Q: What does r²SCAN molecular dynamics give for the recoil ejection of OSiF2(OH) from the surface of α-cristobalite SiO₂(101) (4.9 F/nm²) with 3.7 HF/nm² added (kick along the outward normal to the group OSiF2(OH) as a whole, which has 1 O-Si bond to the surface and whose O lies 2.60 Å below the highest atom, 1.63 nm² cell at 0 K, one trajectory after a recoil of 12.48 eV)?
A: The sphere-integrated magnetic moment on the OSiF₂(OH) fragment after 152.47 fs is 0.19 Bohr magnetons, the sphere-integrated magnetic moment on the OSiF₂(OH) fragment after 195.97 fs is 0.19 Bohr magnetons and the sphere-integrated magnetic moment on the OSiF₂(OH) fragment after 248.18 fs is 0.59 Bohr magnetons.